{"formula": "Mo2TiCrN4", "sg": "Imma", "xc": "PBEsol", "net spin moment [μB/atom]": 0.35}
{"formula": "NiZnO2", "sg": "R3m, #160", "case": "parallel magnetic moments", "xc": "rev-vdW-DF2+U", "net spin moment [μB/atom]": 0.50}
{"formula": "AlAgPtRu", "sg": "F-43m, #216", "xc": "HSEsol", "net spin moment [μB/atom]": 0.49}
{"formula": "FePt2Ni", "sg": "P4/mmm", "case": "+2.25% shear strain between [110] and [001]", "xc": "PBEsol", "net spin moment [μB/atom]": 1.17}